r²SCAN run on Si (Fd-3m, no. 227), O on Si's site at the perfect screw dislocation, Burgers vector 1/2⟨110⟩, line along ⟨110⟩, core structure: glide set, reconstructed with a double period, one defect per 15.4 Å of line finished: distance from O to its nearest atom (in the bulk, charge 0) = 1.69 Å, Löwdin charge of O (in the bulk, charge 0) = -0.78 e, relaxation volume (in the bulk, charge 0) = -13.0 Å³